Calculated properties

According to transition-state theory on RPBE with PBEsol's prefactor, one Nb adatom at the triangular-microfaceted B step of the Ti(0001) surface (remark: the same calculation in r2SCAN+rVV10 missed its lab check on barriers; the adatom is metastable, as it's lower once it enters or rearranges the surface; the program warned about an electronic state; the prefactor is assumed, and may be tenfold off) has a push-out rate per path for descending the step at 25 °C of 1e+09 s⁻¹, a push-out rate per path for descending the step at 100 °C of 4.9e+09 s⁻¹, a push-out rate per path for descending the step at 250 °C of 2.9e+10 s⁻¹ and a push-out rate per path for descending the step at 400 °C of 7.9e+10 s⁻¹.
According to transition-state theory on r2SCAN+rVV10 with PBEsol's prefactor, a single Ti adatom at a B step (with a triangular microfacet) of Pt(111) (remark: this method missed its lab check on barriers; the adatom is metastable, as it's lower once it enters or rearranges the surface; the slab's magnetism may be an artefact; the prefactor is assumed, and may be tenfold off; only a scale, as the barrier is under 3 kT) has a push-out rate per path for descending the step at 25 °C of 4.5e+11 s⁻¹, a push-out rate per path for descending the step at 100 °C of 6.9e+11 s⁻¹, a push-out rate per path for descending the step at 250 °C of 1.1e+12 s⁻¹ and a push-out rate per path for descending the step at 400 °C of 1.5e+12 s⁻¹.